formula, system, method, remark, result
excess oxygen atom in a-WN, mean across supercells, DFT-r2SCAN, not checked against measurements; one hop may have a higher saddle; an unconverged hop may be higher; leaves out a cell with no converged saddle; a learned potential made the glass, zero-point correction to the activation energy of permeation (from triplet O2 gas) 0.02 eV
excess chlorine atom in a-Ru50Ta50, mean across supercells, DFT-r2SCAN, not checked against measurements; an unconverged hop may be higher; a learned potential made the glass, zero-point correction to the activation energy of permeation (from Cl2 gas) 0.02 eV
an extra O atom in amorphous Ta75Si25, mean over cells, DFT-r2SCAN, not checked against measurements; a learned potential made the glass, zero-point correction to the activation energy of permeation (from triplet O2 gas) 0.01 eV
excess oxygen atom in a-Ta50C25N25, mean across supercells, DFT-r2SCAN, "not checked against measurements; a saddle's energy may be too low, if the glass itself settled; a learned potential made the glass", zero-point correction to the activation energy of permeation (from triplet O2 gas) 0.02 eV
excess hydrogen atom in a-W2N, mean across supercells, DFT-r2SCAN, not checked against measurements; a learned potential made the glass, zero-point correction to the activation energy of permeation (from H2 gas) 0.05 eV
excess chlorine atom in a-Ta36Si14N50, mean across supercells, DFT-r2SCAN, not checked against measurements; leaves out a cell with no converged saddle; a learned potential made the glass, zero-point correction to the activation energy of permeation (from Cl2 gas) 0.03 eV
excess oxygen atom in a-TaC, mean across supercells, DFT-r2SCAN, not checked against measurements; a learned potential made the glass, zero-point correction to the activation energy of permeation (from triplet O2 gas) 0.03 eV
an extra F atom in amorphous Ti37Al27C36, mean over cells, DFT-r2SCAN, not checked against measurements; a cell of the glass isn't fully settled; a learned potential made the glass, zero-point correction to the activation energy of permeation (from F2 gas) 0.01 eV
excess oxygen atom in a-TiN, mean across supercells, DFT-r2SCAN, not checked against measurements; leaves out a cell with no converged saddle; a learned potential made the glass, zero-point correction to the activation energy of permeation (from triplet O2 gas) 0.03 eV